First-principles data

Q: What does transition-state theory on rev-vdW-DF2//r2SCAN+rVV10 give for the reaction O-H* + Ru(C6H6)(chd) → O-Ru(C6H6)(chd·H)* (Ru(C6H6)(chd) = (benzene)(1,3-cyclohexadiene)ruthenium) at a full inhibitor layer of (dimethylamino)trimethylsilane (bound by SiMe3(NMe2) + H* → SiC3H9* + C2H7N; 2.8 per nm²) on non-crystalline SiO2 with 4.1 surface OH groups per square nanometer (A = 1.45 nm², P = 10 Pa) (remark: not checked against measurements; a spectator ligand has slipped on or left its metal; one patch of a glass that a learned potential made; the slab has a lower form; with estimated vibrations)?
A: The Ea(from adsorbed state, 250 °C) in the Arrhenius rate law is 3.50 eV, the log10 of the rate constant from the adsorbed state in s⁻¹ at 250 °C is -21.3, the base-10 logarithm of the reverse rate coefficient in s⁻¹ at 250 °C is 10.5 and the lg(rf / s⁻¹) per site, reverse reaction excluded, T = 250 °C is -30.8.

Task: estimate the transition-state theory on rev-vdW-DF2//r2SCAN+rVV10 result for the reaction NH2* + MeSH → SMe* + NH3 (MeSH = methanethiol) on a-Si3N4 with 4.3 NH2/nm² and 4.3 NH/nm² (A = 1.16 nm², P = 10 Pa) (remark: this method missed its lab check on sticking probabilities; its edge-sharing tetrahedra may be unusually reactive; one patch of a glass that a learned potential made; the slab has a lower form).
Answer: Ea(from adsorbed state, 250 °C) in the Arrhenius rate law 1.09 eV, log10 of the rate constant from the adsorbed state in s⁻¹ at 250 °C 1.3, base-10 logarithm of the reverse rate coefficient in s⁻¹ at 250 °C 0.8 and log10 of the reaction probability at 250 °C -10.1

Task: estimate the transition-state theory on optB88-vdW//r2SCAN+rVV10 result for the reaction Hf(MeCp)2Me(OMe) → C14H19HfO* + H* (by C-H scission; Hf(MeCp)2Me(OMe) = methoxo(methyl)bis(methylcyclopentadienyl)hafnium) at a full inhibitor layer of trimethoxy(propyl)silane (bound by Si(nPr)(OMe)3 → SiC5H13O2* + CH2O* + ½ H2; 2.0 per nm²) on bare W(110) (1.48 nm² cell, gas at 10 Pa) (remark: not checked against measurements; the reference layer relaxed to a lower form; with estimated vibrations).
Answer: Ea(from adsorbed state, 250 °C) in the Arrhenius rate law 1.83 eV, log10 of the rate constant from the adsorbed state in s⁻¹ at 250 °C -7.0 and log10 of the reaction probability at 250 °C -13.5

Task: estimate the transition-state theory on r2SCAN+rVV10 result for the reaction O-H* + HfCl4 → O-HfCl3* + HCl at a full inhibitor layer of aniline (bound by aniline + OH* → C6H6N* + H2O; 4.2 per nm²) on non-crystalline HfO2 with 6.7 surface OH groups per square nanometer (A = 1.19 nm², P = 10 Pa) (remark: not checked against measurements; one patch of a glass that a learned potential made; with estimated vibrations).
Answer: Ea(from adsorbed state, 250 °C) in the Arrhenius rate law 1.15 eV, log10 of the frequency factor for reaction of the adsorbed molecule in s⁻¹ at 250 °C 13.1, log10 of the rate constant from the adsorbed state in s⁻¹ at 250 °C 2.0, base-10 logarithm of the reverse rate coefficient in s⁻¹ at 250 °C -1.0, kB T² d ln k_des/dT for the gaseous product at 250 °C 0.18 eV and log10 of the product desorption prefactor in s⁻¹ (250 °C) 14.2